crystal; symmetry; case; theory; remark; result
Au2MoS6Sn; #1; -; r2SCAN+rVV10; -; "ρ 6.01 g/cc; E_hull (compound itself excluded from the hull) 62 meV per atom; E_coh per atom 3.98 eV/atom"
HgNi6O7; P-3m1; (01-16) surface; r2SCAN+U; -; γ_surf 1.2 J m-2
BrSb2Se; #166; -; r2SCAN+D4; -; "G-modulus 12 GPa; Young modulus 31 GPa"
O6Sc3Tm; #146; -; r2SCAN; -; "ρ 5.47 g/cc; E_hull (compound itself excluded from the hull) 45 meV per atom"
Sc2Se5Sn; #12; -; r2SCAN+rVV10; -; mean atomic volume 25 Å^3/atom
FeGa3N4; P3m1; -; r2SCAN; -; bulk modulus K 191 GPa
Mn16Nb7Sn8Ta; #225; -; r2SCAN; -; net magnetic moment μ 1.4 μB per atom
BiTaCl8; Pnma; -; rev-vdW-DF2; -; mean atomic volume 30 Å^3/atom
CoGeS3; C2221; -; HSE06; -; calculated E_g^dir 2.89 eV
SrGePN3; P3121; -; r2SCAN; -; E_form -0.8 eV/atom
Th3IrO4H5; P4/mbm; -; derived from the RPA on the volume (on r2SCAN's orbitals); -; mass density ρ within the random phase approximation (RPA) 10.78 g/cc
CrCuMgTe3; #186; -; r2SCAN+rVV10; the magnetic order is undecided; "maximum local magnetic moment 3.27 μB; μ_0M_s 0.24 T; magnitude of the spin polarization at the Fermi level 67 %; energetic preference for ferromagnetism over the lowest-lying alternative ordering 4 meV per magnetic atom"
Mn11Nb4V3 (11-20); #164; -; r2SCAN; -; γ_surf 2.1 J m-2
O5Sc2Zr; #9; -; r2SCAN; -; E_form -3.8 eV/atom
Fe3MnO12Y4; #14; -; r2SCAN; -; "maximum local magnetic moment 3.79 μB; μ_0M_s 0.00 T; energetic preference for ferromagnetism over the lowest-lying alternative ordering -169 meV per magnetic atom"
NiS5TiY; #55; -; r2SCAN+rVV10; -; net magnetic moment μ 0.1 μB per atom